First-principles data

monoclinic CdIn2SnAs3P [Cm]
functional: HSE06
remark: doubtful: it includes the strain energy of another functional's geometry
enthalpy of mixing ΔH_mix from the I-42m end members CdIn2SnAs4 and CdIn2SnP4: 2.491 meV per atom

tetragonal PtPb2 [I4/mcm], (100) surface, 10.5 Å film
functional: r²SCAN
nearest-neighbor distance averaged over all atoms: 2.820 angstrom
height difference between the highest and lowest nuclei in the film: 9.402 angstrom
minimum interatomic distance: 2.748 angstrom

monoclinic Sr4Cu2Al3 [C2/m], (110) surface, 7.8 Å film
functional: HSE06
theoretical band-gap energy: 0.00 eV

YPt2Al [P63/mmc], (10-10) surface, 7.5 Å film
functional: PBEsol
specific surface energy: 2.00 J/m^2

triclinic SrPd2Bi2 [P-1], neutral palladium vacancy (9-fold site), 30-atom cell
functional: r²SCAN
average outward relaxation of the first-neighbor shell around the defect: -0.008 angstrom
largest displacement of a host atom: 0.128 angstrom

tetragonal CaInN [P4/nmm], (100) surface, 10.9 Å film
functional: r²SCAN+D3(BJ)
specific surface energy: 1.15 J/m^2

tetragonal Mg2Sc3Hf [P4/mmm], substitutional indium impurity at the magnesium site, 1 in 8
functional: r²SCAN+SOC
energy of substitution: -1.22 eV

Sr2PdZn [R3m], neutral Zn-on-Pd antisite, 28-atom cell
functional: r²SCAN+D3(BJ)-ATM
density of states within about 0.4 eV of the Fermi energy: 0.635 states/eV per atom